{"compound": "Mg2W3O8", "space_group": "P213", "method": "r2SCAN", "lattice thermal conductivity along a at 300 K by the Boltzmann equation in r2SCAN [W/(m K)]": 8.35, "lattice thermal conductivity along b at 300 K by the Boltzmann equation in r2SCAN [W/(m K)]": 8.35, "lattice thermal conductivity along c at 300 K by the Boltzmann equation in r2SCAN [W/(m K)]": 8.35, "free path beyond which half of the heat is carried at 300 K by the Boltzmann equation in r2SCAN [nm]": 140.2, "mean lattice thermal conductivity with one isotope of each element at 300 K by the Boltzmann equation in r2SCAN [W/(m K)]": 8.39, "share of the heat-carrying phonons' scattering that is by four-phonon collisions at 300 K by the Boltzmann equation in r2SCAN [%]": 2.0}